Calculated properties

- La2Mn2Si2N (C2/m): r²SCAN shear modulus 61 GPa, Young's modulus 147 GPa
- La4CoSn8 (Pmm2): r²SCAN shear modulus 32 GPa, Young's modulus 81 GPa
- monoclinic bismuth diselenide (BiSe2) (C2/m, No. 12): r2SCAN+rVV10 shear modulus 16 GPa, Young's modulus 40 GPa
- tetragonal HfTaN (P4/nmm, No. 129): PBEsol shear modulus 109 GPa, Young's modulus 284 GPa